Calculated properties

crystal & space group & system & method & remark & energy of substitution [eV] \\
\hline
Na$_{2}$Ge$_{3}$P$_{3}$ & P-1, triclinic & Ca$_{Na}$ defect (12-fold site), 1 out of 8 & LDA & doubtful: it includes the strain energy of another functional's geometry & -0.58 \\
ZnAu$_{3}$ & P-6m2, hexagonal & Cd$_{Zn}$ defect, 1 out of 9 & PET-OMAD-S (machine-learned potential) & - & 0.32 \\
SnCu$_{3}$ & P6$_{3}$/mmc, hexagonal & Ca$_{Sn}$ defect, 1 out of 6 & HSE06 & doubtful: it includes the strain energy of another functional's geometry & 0.45 \\
stannite ZnCu$_{2}$SiTe$_{4}$ & I-42m, tetragonal & C$_{Si}$ defect, 1 out of 5 & PBEsol & - & 3.45 \\
NiAs-type AlAs & - & Sn$_{Al}$ defect, 1 out of 18 & HSE06 & - & 1.16 \\
VTi$_{3}$Si$_{8}$ & C2, monoclinic & Al$_{Si}$ defect (site 5 of 6), 1 out of 24 & SevenNet-0 (machine-learned potential) & - & 0.38 \\
scheelite-type MoBaO$_{4}$ & - & Pd$_{Mo}$ defect, 1 out of 4 & WC & doubtful: it includes the strain energy of another functional's geometry & 10.96 \\
VNbSb$_{4}$ & Cm, monoclinic & Ta$_{Nb}$ defect, 1 out of 6 & r2SCAN & - & 0.43 \\
Sn$_{3}$Ca$_{9}$O$_{2}$ & P-3m1, trigonal & Ga$_{Sn}$ defect (site 2 of 2), 1 out of 6 & HSE06 & doubtful: it includes the strain energy of another functional's geometry & 1.61 \\
AuFe$_{3}$O & Cmcm, orthorhombic & S$_{O}$ defect, 1 out of 6 & LDA & doubtful: it includes the strain energy of another functional's geometry & 2.19 \\
Nb$_{5}$Si$_{3}$ & Fmmm, orthorhombic & Y$_{Nb}$ defect (site 3 of 3), 1 out of 20 & LDA & doubtful: it includes the strain energy of another functional's geometry & 0.67 \\
Ti$_{5}$ZrC$_{6}$ & P4/mmm, tetragonal & N$_{C}$ defect (site 3 of 4), 1 out of 24 & r²SCAN+D3(BJ) & - & -2.74 \\